DFT (PBEsol) run on Y2PdGe (Amm2) finished: v_t (polycrystal) = 2.387 km/s, Debye temperature from elastic constants = 283.2 K
DFT (LDA) run on TiVNi (I4mm) finished: calculated band gap = 0.00 eV
r²SCAN+D3(BJ)-ATM run on LN-type ZnTiO3, uniaxially strained by -3% along [0001] finished: E(ε) − E(0) = 6.268 meV/atom, longitudinal stress in uniaxial tension (+) or compression (−) = -6.559 GPa
optPBE-vdW run on AgCuBi2S2Te2 (C2) finished: electron band mass = 0.50 m_0
DFT (r2SCAN) run on TiMoRu3Ir3 (P4mm) finished: mass density = 14.96 g/cm^3, ⟨d_NN⟩ = 2.687 angstrom, lattice parameter a = 3.851 angstrom, c-axis lattice parameter = 7.663 angstrom, mean distance d_avg of the 12 nearest atoms from the Ir site = 2.721 angstrom
MACE-MPA-0 (machine-learned potential) run on ordered Ga0.6Al0.4P0.6Sb0.4 (Imm2) finished: formation energy per atom = -0.34 eV atom⁻¹
mBEEF run on MgCdZnS3 (R3m), +1% uniaxial strain along [11-20] finished: calculated smallest direct gap = 2.576 eV
AM05 run on Cd3Ga2 (P-3m1) finished: calculated band gap = 0.00 eV
DFT (LDA) run on davemaoite (CaSiO3) (Pm-3m), (110) plane strained biaxially by +3% (remark: without LO-TO splitting) finished: highest phonon wavenumber at q = 0 (without LO–TO splitting) = 741 cm⁻¹
DFT (r2SCAN) run on MoAgCu2 (Pmm2) finished: mass density = 9.726 g/cm^3, ⟨d_NN⟩ = 2.578 angstrom, lattice parameter a = 2.578 angstrom, b = 4.510 angstrom, c-axis lattice parameter = 4.860 angstrom, mean distance d_avg of the 12 nearest atoms from the Mo site = 2.728 angstrom
DFT (r2SCAN) run on Nb5Al3 (Cmmm) finished: mean density of states in a window of roughly ±0.2 eV centred on E_F = 0.605 states/eV per atom
DFT (PBEsol) run on AlNbO4 (P2/c) finished: calculated band gap = 3.23 eV
DFT (r2SCAN) run on Mo6As5P (P-62m) finished: volume = 15.9 Å³/atom
DFT (PBEsol) run on Ca2Al3Ge (P-6m2) finished: ρλ along the c-axis = 29.57 10⁻¹⁶ Ω m²
DFT (LDA) run on ScGe2 (Cmcm), uniaxially strained by +3.6% along [001] finished: volume = 17.6 Å³/atom
HISS run on TaAl2 (Pmmn) finished: calculated band gap = 0.00 eV
hybrid DFT (HSE06) run on CrGaNb2O8 (C2/m) finished: mass density = 4.775 g/cm^3, ⟨d_NN⟩ = 1.851 angstrom, lattice parameter a = 8.703 angstrom, b = 5.717 angstrom, c-axis lattice parameter = 6.088 angstrom, conventional unit cell angle β = 90.31 degrees
DFT (r2SCAN) run on Rb6OTe2 (Fm-3m) finished: electron band mass = 0.32 m_0
DFT (r2SCAN) run on CaNbNO2 (I4cm), lattice fixed to that of SrNbNO2 finished: frequency of the highest optical mode at Γ in the computed cell = 915.9 cm⁻¹
DFT (PBEsol) run on Ga7P4Sb3 (R3m) finished: lowest zone-center optical phonon frequency (negative if imaginary) = 30.76 cm⁻¹
DFT (PBEsol) run on LiAgCl2 (I-42d) finished: electron band mass = 0.42 m_0
HLE16 run on ordered K0.5Na1.5Te (P-4m2) finished: average high-frequency dielectric constant = 3.081, long-wavelength refractive index n_∞ averaged over polarisation directions = 1.755
DFT (PBEsol) run on NbMo2Ru9 (P-3m1) finished: mean density of states in a window of roughly ±0.4 eV centred on E_F = 0.985 states/eV per atom, G_H = 167.0 GPa, isotropic Young's modulus in the Voigt–Reuss–Hill (VRH) scheme = 425.8 GPa, frequency of the highest optical mode at Γ in the computed cell = 232.0 cm⁻¹, formation energy referenced to the Pm-3m phases of NbRu3 and MoRu3 = -2.917 meV/atom, Voigt-Reuss-Hill Poisson ratio ν_VRH = 0.275
PET-OMAD-S (machine-learned potential) run on ordered CuSn0.5Ge0.5P2 (I-4) finished: compression modulus = 84 GPa